DFT results

HSE06-D3(BJ)//r2SCAN+rVV10 with a ωB97M-V cluster correction gives the reaction O-SiH2(NHtBu)* + N2O → O-SiH(NHtBu)(OH)* + N2 (oxidant's insertion; following O-H* + SiH2(NHtBu)2 → O-SiH2(NHtBu)* + tBuNH2; the grafted Si is bonded to one O of the surface) on α-cristobalite SiO₂(101) surface with 4.9 single silanol groups/nm² (calculated in a cell of 1.63 square nanometers) (remark: not checked against measurements) a reactant adsorption energy (negative if bound) of -0.29 eV, a ΔE_rxn (separated reactants → separated products) of -4.81 eV, an energy change on going from infinitely separated reactants to surface-bound products, before any desorb of -4.95 eV and a desorption energy E_des of the gaseous product of 0.14 eV.